crystal  system  method  remark  energy difference from the wurtzite phase, E − E_wurtzite [meV per formula unit]
sphalerite-structure AlN:La (25 at.% of cations)  stress-free, one quasi-random Al36La12N48 cell  DFT (PBEsol)  not checked against measurements  -50.6
h-BN-like bulk Al₀.₆₇Sc₀.₃₃N (layers kept flat) with 2.08% cation-site Mg and 2.08% anion-site O substitution  stress-free, one quasi-random Al31Sc16MgN47O cell  DFT (r2SCAN)  not checked against measurements  81.3
zinc and vanadium co-doped zinc blende AlN, 16.7 at.% Zn and 8.33 at.% V on the cation sublattice  stress-free, one quasi-random Al36Zn8V4N48 cell  DFT (r2SCAN)  not checked against measurements; a structure has almost no gap, so the k-mesh may be too coarse  78.4
(Zn, Zr) co-doped layered hexagonal GaN with 16.7% Zn and 16.7% Zr on the cation sites, layers held flat  stress-free, one quasi-random Ga32Zn8Zr8N48 cell  DFT (PBEsol)  not checked against measurements  260.0
layered hexagonal (held flat) ZnO with Cd on 8.33% of the cation sites  stress-free, one quasi-random Zn44Cd4O48 cell  DFT (PBEsol)  not checked against measurements  117.4
zinc blende AlN with O on 6.25% of the anion sites and compensating vacancies on 2.08% of the cation sites  stress-free, Al47N45O3 cell  r²SCAN+rVV10  not checked against measurements  51.0
sphalerite-structure AlN:B (16.7 at.% of cations)  stress-free, one quasi-random Al40B8N48 cell  DFT (r2SCAN)  not checked against measurements  40.7
zinc and hafnium co-doped zinc blende GaN, 25 at.% Zn and 25 at.% Hf on the cation sublattice  stress-free, one quasi-random Ga24Zn12Hf12N48 cell  DFT-LDA  not checked against measurements  24.8
sphalerite-structure ZnO:Cd (33.3 at.% of cations)  stress-free, one quasi-random Zn32Cd16O48 cell  DFT (PBEsol)  not checked against measurements  13.0
rock salt-type AlN:Yb (25% of cations)  stress-free, one quasi-random Al36Yb12N48 cell  HSE06 on r²SCAN+rVV10 geometries  the same calculation in r2SCAN+rVV10 missed its lab check  320.9
rock salt-type AlN:Sc (16.7% of cations)  stress-free, one quasi-random Al40Sc8N48 cell  HSE06 on r²SCAN+rVV10 geometries  the same calculation in r2SCAN+rVV10 missed its lab check  171.0
zinc and vanadium co-doped zinc blende AlN, 4.17 at.% Zn and 2.08 at.% V on the cation sublattice  stress-free, one quasi-random Al45Zn2VN48 cell  HSE06 on r²SCAN+rVV10 geometries  not checked against measurements  58.7
rocksalt Al₀.₆₇Sc₀.₃₃N co-doped with 4.17% Ti on the cation sublattice and 4.17% C on the anion sublattice  stress-free, one quasi-random Al30Sc16Ti2C2N46 cell  HSE06 on r²SCAN+rVV10 geometries  the same calculation in r2SCAN+rVV10 missed its lab check  101.3
layered hexagonal (held flat) Al0.67Sc0.33N with B on 16.7% of the cation sites  stress-free, one quasi-random Al24Sc16B8N48 cell  DFT (PBEsol)  not checked against measurements  165.3
rock salt AlN with Zn on 4.17% of the cation sites and Zr on 4.17% of the cation sites  stress-free, one quasi-random Al44Zn2Zr2N48 cell  DFT (PBEsol)  the same calculation in r2SCAN+rVV10 missed its lab check  222.9
sphalerite-structure ZnO:Ca (25 at.% of cations)  stress-free, one quasi-random Zn36Ca12O48 cell  r²SCAN+rVV10  not checked against measurements  47.5
layered hexagonal (held flat) AlN with Lu on 16.7% of the cation sites  stress-free, one quasi-random Al40Lu8N48 cell  HSE06 on r²SCAN+rVV10 geometries  not checked against measurements  204.8
zinc blende AlN with Gd on 8.33% of the cation sites  stress-free, one quasi-random Al44Gd4N48 cell  DFT (r2SCAN)  not checked against measurements  56.2
zinc-blende Al₀.₆₇Sc₀.₃₃N co-doped with 8.33% Be on the cation sublattice and 8.33% O on the anion sublattice  stress-free, one quasi-random Al28Sc16Be4N44O4 cell  r²SCAN+rVV10  not checked against measurements  107.8
rock salt AlN with Li on 4.17% of the cation sites and V on 4.17% of the cation sites  stress-free, one quasi-random Al44Li2V2N48 cell  HSE06 on r²SCAN+rVV10 geometries  the same calculation in r2SCAN+rVV10 missed its lab check  245.1
calcium and zirconium co-doped GaN, rocksalt phase, at 16.7% and 16.7% of the cation sites, respectively  stress-free, one quasi-random Ga32Ca8Zr8N48 cell  DFT-LDA  the same calculation in r2SCAN+rVV10 missed its lab check  342.0
rock salt-type AlN:Dy (33.3% of cations)  stress-free, one quasi-random Al32Dy16N48 cell  DFT-LDA  the same calculation in r2SCAN+rVV10 missed its lab check  239.7
rock salt-type Al₀.₇₅Sc₀.₂₅N:B (8.33% of cations)  stress-free, one quasi-random Al32Sc12B4N48 cell  DFT-LDA  the same calculation in r2SCAN+rVV10 missed its lab check  86.7
h-BN-like AlN with 25% Cr substitution on the cation sublattice, layers constrained to be planar  stress-free, one quasi-random Al36Cr12N48 cell  r²SCAN+rVV10  not checked against measurements; a structure has almost no gap, so the k-mesh may be too coarse; an electronic state is unsure  49.7
(Zn, Zr) co-doped layered hexagonal GaN with 12.5% Zn and 12.5% Zr on the cation sites, layers held flat  stress-free, one quasi-random Ga36Zn6Zr6N48 cell  DFT (r2SCAN)  not checked against measurements  316.8
calcium and germanium co-doped zinc blende AlN, 8.33 at.% Ca and 8.33 at.% Ge on the cation sublattice  stress-free, one quasi-random Al40Ca4Ge4N48 cell  DFT (PBEsol)  not checked against measurements  30.3
h-BN-like bulk Al₀.₇₅Sc₀.₂₅N (layers kept flat) with 8.33% cation-site Zn and 8.33% anion-site O substitution  stress-free, one quasi-random Al32Sc12Zn4N44O4 cell  DFT-LDA  not checked against measurements  90.0
sphalerite-structure AlN:Y (4.17 at.% of cations)  stress-free, one quasi-random Al46Y2N48 cell  HSE06 on r²SCAN+rVV10 geometries  not checked against measurements  60.3
rock-salt Al₀.₆₇Sc₀.₃₃N with 12.5% of the cations replaced by Mg and 4.17% of the N atoms removed for charge neutrality  stress-free, one quasi-random Al26Sc16Mg6N46 cell  DFT (r2SCAN)  the same calculation in r2SCAN+rVV10 missed its lab check  43.6
layered hexagonal (held flat) AlN with In on 41.7% of the cation sites  stress-free, one quasi-random Al28In20N48 cell  HSE06 on r²SCAN+rVV10 geometries  not checked against measurements  353.3
sphalerite-type Al₀.₆₇Sc₀.₃₃N with Hf occupying 6.25% of the cation sublattice and compensating vacancies occupying 2.08% of it  stress-free, one quasi-random Al28Sc16Hf3N48 cell  HSE06 on r²SCAN+rVV10 geometries  not checked against measurements  146.8
zinc and zirconium co-doped AlN, rocksalt phase, at 16.7% and 16.7% of the cation sites, respectively  stress-free, one quasi-random Al32Zn8Zr8N48 cell  r²SCAN+rVV10  this method missed its lab check  265.2